{"compound": "ordered Rb0.5K0.5CdP", "space_group": "P-3m1, no. 164", "method": "r2SCAN+rVV10", "remark": "without LO-TO splitting", "highest phonon wavenumber at q = 0 (without LO–TO splitting) [1/cm]": 277}
{"compound": "Zr6AlTe2", "space_group": "P-62m, no. 189", "method": "r2SCAN", "remark": "without LO-TO splitting", "highest phonon wavenumber at q = 0 (without LO–TO splitting) [1/cm]": 419}
{"compound": "phosgenite (lead chlorocarbonate)", "method": "r2SCAN", "remark": "without LO-TO splitting", "highest phonon wavenumber at q = 0 (without LO–TO splitting) [1/cm]": 1507}
{"compound": "berthierite (FeSb2S4)", "space_group": "Pnma, no. 62", "method": "r2SCAN", "remark": "without LO-TO splitting", "highest phonon wavenumber at q = 0 (without LO–TO splitting) [1/cm]": 351}
{"compound": "Ba3LaInO6", "space_group": "R-3c, no. 167", "method": "r2SCAN", "remark": "without LO-TO splitting", "highest phonon wavenumber at q = 0 (without LO–TO splitting) [1/cm]": 513}
{"compound": "BiAlO4", "space_group": "Cmmm, no. 65", "method": "r2SCAN", "remark": "without LO-TO splitting", "highest phonon wavenumber at q = 0 (without LO–TO splitting) [1/cm]": 722}
{"compound": "calcium nitride", "space_group": "C2/m, no. 12", "method": "r2SCAN", "remark": "without LO-TO splitting", "highest phonon wavenumber at q = 0 (without LO–TO splitting) [1/cm]": 542}
{"compound": "ordered CdTe0.25Se0.75", "space_group": "P-43m, no. 215", "method": "r2SCAN+rVV10", "remark": "without LO-TO splitting", "highest phonon wavenumber at q = 0 (without LO–TO splitting) [1/cm]": 179}